AM05 predicts that Ti₂Sn₂O₇ (C2/m) has an average electron effective mass of 0.19 m_e.
HSE gives Sr₃PbO₄ (Amm2) an average electron effective mass of 0.70 m_e.
r²SCAN gives Cs₄IF₃ (Pm3̄m) an average electron effective mass of 0.46 m_e.
GGA-PBEsol predicts that K3RbSr4Bi4 (I4mm) has an average electron effective mass of 0.15 m_e.
GGA-PBEsol gives PtHgS2 (P3m1) an average electron effective mass of 0.29 m_e.
GGA-PBEsol predicts that MgCu2Ga2S5 (Cm) has an average electron effective mass of 0.15 m_e.
r²SCAN gives Rb₂CaThSe₄ (P2/m) an average electron effective mass of 0.77 m_e.
r²SCAN predicts that K₂SrSiO₄ (I4̄2m) has an average electron effective mass of 0.49 m_e.
r²SCAN gives NaBeN (P6₃/mmc) an average electron effective mass of 0.32 m_e.
r2SCAN+D3(BJ) predicts that CaBiS₂Br (C2/m) has an average electron effective mass of 0.40 m_e.
rev-vdW-DF2 predicts that ordered PTeSe₀.₅S₀.₅ (P1̄) has an average electron effective mass of 0.41 m_e.
LDA (VWN) gives Ba2SrCaTe4 (Cmmm) (remark: doubtful) an average electron effective mass of 0.36 m_e.
r²SCAN predicts that CsNaK₄I₆ (C2/m) has an average electron effective mass of 0.35 m_e.
HSE06+D3(BJ) predicts that NbOBr₂I (C2/m) (remark: doubtful) has an average electron effective mass of 1.08 m_e.
GGA-PBEsol gives Mg2TaN3 (C2/c) an average electron effective mass of 0.58 m_e.
PBEsol+SOC gives CsCaP (P4/nmm) an average electron effective mass of 0.54 m_e.